Simulation summary

r²SCAN predicts that Mo4CoGaS8 (space group F-43m, no. 216) has a density of states within about 0.4 eV of the Fermi level of 0.314 states/eV per atom, a spin polarisation near the Fermi level of -81.61 % and a largest spin moment on one atom of 1.185 μB.
r²SCAN predicts that a neutral vacancy on the N sublattice (VN) in ScTiN (space group Pnma, no. 62) (24-site supercell) has a density of states within about 0.4 eV of the Fermi level of 0.795 states/eV per atom.
rVV10 predicts that a Ti substitutional on Nb (TiNb) (site 2 of 2) in NbSe2 (space group P6_3/mmc, no. 194) (dopant: Ti, 25%) has a density of states within about 0.4 eV of the Fermi level of 0.634 states/eV per atom.
r²SCAN gives an Ir substitutional on Pt (IrPt) (4-fold site) in Ba2Pt3AuGa4 (space group P-4m2, no. 115) (substituted fraction x = 1/12) a density of states within about 0.4 eV of the Fermi level of 0.518 states/eV per atom.